Ru4Si3 (space group Pnma) / DFT-r2SCAN / bulk elastic modulus 253 GPa
Ru2O5 (space group C2/c) / DFT-r2SCAN / highest magnetic moment on any atom 0.96 Bohr magnetons / μ_0M 0.00 T / absolute spin polarisation at the Fermi level 0.00 % / E(lowest non-FM order) − E(FM) -105.3 meV per magnetic atom
Ti36AlN40 (space group P4) / DFT-r2SCAN / bulk elastic modulus 277 GPa
VNa2KO4 (space group I-42m) / DFT-r2SCAN / magnetic moment 0.00 μB per atom
La2Mo3O12 (lanthanum(III) molybdate) (space group C2/c) / r²SCANh / ΔE_f -2.72 eV per atom [experimental value: formation enthalpy = -4324 kJ/mol, or -2.636 eV/atom (monoclinic)]
Ti3GaO8 (space group P-1) / r²SCAN+U / density 4.11 g/cc / E_hull (compound itself excluded from the hull) 123 meV per atom
In2PtK4 (space group P-3m1) / r²SCAN+rVV10 / shear modulus G 4 GPa / Young modulus 11 GPa
AlCu2 (space group P6_122) / DFT-r2SCAN / mean atomic volume 12.3 Å³/atom
HfInCuS3 (space group Cmcm) / DFT-HSE06 / calculated VBM–CBM gap 1.31 eV
CdSiN2 (space group Pna21) / DFT-r2SCAN / mean atomic volume 11.8 Å³/atom
W2V2Ni6O17 (space group R32) / r²SCAN+U+rVV10 / mean atomic volume 11.5 Å³/atom
PtKSe2 (space group I4/mmm) / r²SCAN+rVV10 / mean atomic volume 27.8 Å³/atom